First-principles data

Calculations on MnPt3Ga (C2/c) with DFT-r2SCAN yield a first-neighbor distance r(Pt–Ga) of 2.60 Å and a first-neighbor distance r(Mn–Pt) of 2.62 Å.

With r²SCAN+rVV10, we obtain for KBiP2S7 (P21/c) a stiffness coefficient c46 of 2.2 GPa.

Calculations on Sc8PdIn3 (P63mc) with DFT-r2SCAN yield an enthalpy of formation of -0.52 eV/atom.

Calculations on Au6Ga2Al (C2/m) with DFT-r2SCAN yield a per-atom electron population of the occupied Al(3p) states of 2.4 and a mean energy of the filled aluminum 3p states measured from the Fermi level of -4.55 eV.

With r²SCAN with spin–orbit coupling, we obtain for CaMnGe (P4/nmm) a MAE per unit volume of 0.41 MJ/m³ and an anisotropy energy E_ani of 0.16 meV per magnetic atom.

Calculations on La2RhPtSi4 (Amm2) with DFT-r2SCAN yield a N(E_F) of 0.46 per eV per atom.

Calculations on La2Cu (I4/mmm) with DFT-r2SCAN yield a La atomic magnetic moment μ(La) of 0.24 μB.

With DFT-r2SCAN, we obtain for La2Pt9Zn (Cmmm) an interband ε_2 averaged over 800–2500 nm of 48.